First-principles data

tetragonal AlLiN4Si2 in No. 82 by r2SCAN -> total magnetic moment per atom 0.00 μ_B/atom